## AgAl₄Pt₃Sr₂ in No. 115
r2SCAN results
lattice constant a: 4.468 Å
lattice constant c: 10.12 Å

## As₂CdLa₂O₂Zn in No. 115, neutral O self-interstitial, vs. pure elements, 32 atoms/cell
HSE06 results
remark: doubtful: it includes the strain energy of another functional's geometry
formation energy: -1.70 eV

## Zn6S5Se in Cm
r2SCAN results
lattice constant a: 6.653 Å
lattice constant b: 3.841 Å
lattice constant c: 18.99 Å

## In₂Ni₄Sr in No. 140
SCAN+rVV10 results
density of states within about 0.4 eV of the Fermi level: 0.882 states/eV per atom

## ordered ZnS₀.₂₅Te₀.₇₅ in No. 121
r2SCAN results
lattice constant a: 5.937 Å
lattice constant c: 11.82 Å

## Al₃AsB₂P₄ in No. 8, In substitutional on Al (next to 1 As and 3 P), on 1 of 21 sublattice sites
r²SCAN+SOC results
remark: doubtful: the cell isn't fully relaxed
substitution energy: 1.07 eV

## Cl₆CrRbV, (11-20) slab, ≈9 Å thick, Cl → I substitution at the outermost Cl sites
HSE12s results
electron affinity: 5.30 eV

## YPtSi in Pnma, neutral Pt vacancy, 24-atom cell
PBEsol results
density of states within about 0.4 eV of the Fermi level: 0.451 states/eV per atom

## InNb₆Ta in No. 200, neutral Ta vacancy, simulation box of 32 atoms
PBEsol results
density of states within about 0.4 eV of the Fermi level: 1.074 states/eV per atom

## CuO in No. 87, neutral Cu vacancy, simulation box of 32 atoms
r2SCAN results
mean outward shift of the defect site's first shell of neighbours: 0.227 Å
largest shift of a host atom: 0.503 Å

## Mg2Pd8Zn in P4/mmm
PBEsol results
formation energy: -0.35 eV per atom

## Cs₂GeSeTe in No. 11
HSE06 results
calculated smallest direct gap: 1.726 eV

## monoclinic NiTi, (001) surface plane, thickness t = 18.6 Å
r2SCAN results
mean distance to the nearest neighbour: 2.511 Å
distance between the film's outermost nuclei: 16.54 Å
shortest distance between two atoms: 2.502 Å

## Ca4ZnAl in P4/mmm, neutral Al-on-Zn antisite, 24-atom cell, from the pure elements
PET-MAD-S 1.6 (machine-learned potential) results
formation energy: 0.05 eV

## Ag₂Ca in No. 74, neutral antisite Ag on the Ca sublattice, in the silver-rich limit, using a cell of 24 atoms
SevenNet-l3i5 (machine-learned potential) results
formation energy: 0.69 eV

## Ba₃Fe₂O₉Ti in No. 164, Zn substitutional on Fe (site 3 of 3), on 1 of 4 sublattice sites
rSCAN results
net spin moment of the cell: 8 μB
largest spin moment on one atom: 2.432 μB